Calculated properties

Task: estimate the TASK result for tantalum on the tin site (Ta_{Sn}) (next to 2 S and 4 Se) in Sn3GeS3Se5 [Pm] (on 1 of 6 sublattice sites) (remark: doubtful: the moment doesn't fit the electron count, so bands are partly filled on this k-mesh).
Answer: net spin moment of the cell 0.550 μB and largest spin moment on one atom 0.256 μB

Q: What does TASK give for hafnium on the lanthanum site (Hf_{La}) (site 1 of 3) in La3BiO3 [C2/m] (on 1 of 18 sublattice sites)?
A: The net spin moment of the cell is 1.001 μB and the largest spin moment on one atom is 0.077 μB.

Task: estimate the vdW-DF2 result for Ir substituting for Sn in Sr2SnO4 [Cmce] (1 in 4).
Answer: net spin moment of the cell 1 μB and largest spin moment on one atom 0.621 μB

Task: estimate the vdW-DF-C09 result for fluorine on the oxygen site (F_{O}) (6-fold site) in La2O3 [C2/m] (-1% biaxial strain in the (11-20) plane, 1/18 doping) (remark: doubtful).
Answer: net spin moment of the cell 0.055 μB and largest spin moment on one atom 0.005 μB

Task: estimate the HSE06 result for fluorine on the oxygen site (F_{O}) (site 2 of 2) in a sheet of ScOI (on 1 of 8 sublattice sites) (remark: doubtful).
Answer: net spin moment of the cell 0.000 μB and largest spin moment on one atom 0.000 μB

Task: estimate the r2SCAN+D3(BJ) result for antimony on the selenium site (Sb_{Se}) (site 1 of 3) in SeS [P1] (on 1 of 12 sublattice sites) (remark: doubtful).
Answer: net spin moment of the cell 1 μB

Task: estimate the r2SCAN result for chromium on the manganese site (Cr_{Mn}) in MnS [I-4m2] (on 1 of 16 sublattice sites).
Answer: net spin moment of the cell 1 μB and largest spin moment on one atom 4.263 μB

Q: What does HSE06 give for a neutral aluminum monovacancy (V_{Al}) (site 1 of 6) in GaAl6N3P4 [R3m] (supercell size: 42 atoms) (remark: doubtful)?
A: The net spin moment of the cell is 0.500 μB and the largest spin moment on one atom is 0.072 μB.

Q: What does PBEsol give for a neutral Bi-on-La antisite (site 2 of 2) in La2BiFeO6 [R3] (30-atom cell)?
A: The net spin moment of the cell is 15 μB and the largest spin moment on one atom is 3.891 μB.

Q: What does PBEsol give for N substituting for O (site 3 of 3) in LiMgInO3 [Imm2] (1 in 15)?
A: The net spin moment of the cell is 0.998 μB and the largest spin moment on one atom is 0.506 μB.

Task: estimate the HSE06+D3(BJ) result for indium on the molybdenum site (In_{Mo}) in ZrMo2VS8 [Imm2] (on 1 of 4 sublattice sites).
Answer: net spin moment of the cell 5.001 μB and largest spin moment on one atom 1.106 μB

Task: estimate the r2SCAN result for strontium on the scandium site (Sr_{Sc}) in La2ScAlO6 [P21/c] (on 1 of 4 sublattice sites).
Answer: net spin moment of the cell 0.998 μB and largest spin moment on one atom 0.114 μB

Task: estimate the r2SCAN result for rhenium on the scandium site (Re_{Sc}) in 2H-ScCuO2 [P63/mmc] (12.5% Re doping).
Answer: net spin moment of the cell 2.002 μB and largest spin moment on one atom 1.793 μB

Task: estimate the MVS result for a neutral phosphorus monovacancy (V_{P}) in Al4PAsSb2 [P3m1] (supercell size: 32 atoms) (remark: doubtful: the moment doesn't fit the electron count, so bands are partly filled on this k-mesh).
Answer: net spin moment of the cell 0.790 μB and largest spin moment on one atom 0.062 μB

Q: What does r2SCAN+D3(BJ) give for Tl substituting for Sn in RbSnCl3 [R-3] (12.5% Tl)?
A: The net spin moment of the cell is 1 μB and the largest spin moment on one atom is 0.073 μB.

Q: What does HSE06+D3(BJ) give for arsenic on the selenium site (As_{Se}) (site 1 of 2) in Ga2SeS [Pmn21] (on 1 of 8 sublattice sites) (remark: doubtful)?
A: The net spin moment of the cell is 0.500 μB and the largest spin moment on one atom is 0.133 μB.

Task: estimate the HSE06 result for selenium on the phosphorus site (Se_{P}) (site 1 of 4) in CrSi4P4 [P1] (on 1 of 16 sublattice sites).
Answer: net spin moment of the cell 7.012 μB and largest spin moment on one atom 2.413 μB

Task: estimate the PBEsol result for a neutral manganese monovacancy (V_{Mn}) (site 2 of 3) in Mn3WO6 [R3] (supercell size: 40 atoms).
Answer: net spin moment of the cell 17 μB and largest spin moment on one atom 4.038 μB

Task: estimate the r2SCAN result for arsenic on the sulfur site (As_{S}) (site 2 of 2) in Sr5S4Se [C2/m] (on 1 of 12 sublattice sites).
Answer: net spin moment of the cell 1 μB

Task: estimate the r2SCAN result for neutral antisite lithium on the calcium sublattice (Li_{Ca}) in LiCa2NSe [P4/mmm] (supercell size: 40 atoms) (remark: doubtful: the moment doesn't fit the electron count, so bands are partly filled on this k-mesh).
Answer: net spin moment of the cell 0.505 μB and largest spin moment on one atom 0.096 μB

Task: estimate the r2SCAN+D3(BJ)-ATM result for a neutral Al vacancy (site 4 of 4) in CdAl4P4Se [R3m] (40-atom cell).
Answer: net spin moment of the cell 1 μB and largest spin moment on one atom 0.168 μB

Task: estimate the PBEsol result for copper on the calcium site (Cu_{Ca}) in K2NiF4-type Ca2SiO4 (on 1 of 10 sublattice sites).
Answer: net spin moment of the cell 1 μB and largest spin moment on one atom 0.488 μB

Q: What does PBEsol give for phosphorus on the sulfur site (P_{S}) in Be2SSe [P-4m2] (on 1 of 16 sublattice sites) (remark: doubtful: the moment doesn't fit the electron count, so bands are partly filled on this k-mesh)?
A: The net spin moment of the cell is 0.699 μB and the largest spin moment on one atom is 0.131 μB.

Q: What does PBEsol give for titanium on the scandium site (Ti_{Sc}) in MgScCrS4 [Imma] (on 1 of 4 sublattice sites) (remark: doubtful: the moment doesn't fit the electron count, so bands are partly filled on this k-mesh)?
A: The net spin moment of the cell is 12.75 μB and the largest spin moment on one atom is 2.779 μB.